crystal  symmetry  system  functional  remark  result  experimental value
HoP  Fm-3m  -  DFT (PBE)  not the ground state  average DOS within approximately ±0.2 eV of the Fermi level 8.264 states/eV per atom; mean Fermi velocity ⟨vF⟩ 0.297 10⁵ m/s; spin polarisation of the electronic states near the Fermi level -97.56 %; largest atomic spin magnetic moment 3.787 μ_B  ordered moment 8.8 μB (NaCl type, for Ho, low temperature, neutron diffraction)
TaNbC  P3m1, No. 156  under biaxial strain of +1.5% in the (0001) plane  PET-MAD-S 1.6 (machine-learned potential)  -  strain energy per atom 8.006 meV atom⁻¹; average in-plane stress (σxx + σyy)/2 (tensile > 0) 5.992 GPa  -
iron(III) tantalate (FeTaO₄)  F222, No. 22  -  DFT (PBEsol)  -  enthalpy of formation -2.22 eV atom⁻¹  -
LiBiZr₂Se₆  Pmm2, No. 25  under 0.5 GPa  DFT (LDA)  doubtful: the gap is so narrow that the bands may be inverted  me* 0.59 m₀  -
Nb₂SSe₂Te  P3m1, No. 156  -  PBE+D3(BJ)  -  density 6.435 g/cm3; average nearest-neighbor distance 2.582 Å; a 3.445 Å; c-axis lattice parameter 12.64 Å; average distance from the Nb site to its 6 nearest neighbors 2.613 Å  -
In₄NPAs₂  I4̄, No. 82  -  GFN1-xTB (tight binding)  -  GH 18.01 GPa; Young's modulus E in the Hill approximation 49.13 GPa; elastic stiffness coefficient c11 79.96 GPa; elastic stiffness coefficient c12 51.94 GPa; elastic stiffness coefficient c13 51.21 GPa; elastic stiffness coefficient c33 74.60 GPa  -
HfZrTi₂O₈  C222, No. 21  uniaxially strained by +3% along [010], zero transverse strain  DFT (PBE)  -  strain energy per atom 7.005 meV atom⁻¹; stress along the uniaxial loading direction (positive for tension) 6.013 GPa  -
BaPd₂PGe  P4mm, No. 99  -  DFT (PBEsol)  -  enthalpy of formation -0.72 eV atom⁻¹  -